| crystal | case | theory | remark | result |
|---|---|---|---|---|
| amorphous Al2O3 with 7.2 OH per nm² | reaction OH* + AcOH → OAc* + H2O (AcOH = acetic acid), 1.11 nm² cell | r2SCAN+rVV10 | one patch of a glass that a learned potential made; other bonds change too; the slab has a lower form | interatomic distance across the newly formed Al–O bond in the relaxed product 1.79 Å |
| α-cristobalite SiO2(101) with 4.9 single silanols per nm² | reaction O-AlMe(OiPr)* + H2O → O-Al(OH)(OiPr)* + CH4 (co-reactant's ligand exchange; following O-H* + AlMe2(OiPr) → O-AlMe(OiPr)* + CH4; the grafted Al is bonded to one O and one OH of the surface), 1.63 nm² cell | r2SCAN+rVV10 | - | interatomic distance of the newly created Al-O bond in the reaction product 1.70 Å |
| amorphous InGaZnO₄ with 6.9 OH/nm² | reaction O-AlCl2* + H2O → O-AlCl(OH)* + HCl (co-reactant's ligand exchange; following O-H* + AlCl3 → O-AlCl2* + HCl; the grafted Al is bonded to one O and one OH of the surface), 1.16 nm² cell | r2SCAN+rVV10 | one patch of a glass that a learned potential made | interatomic distance of the newly created Al-O bond in the reaction product 1.70 Å |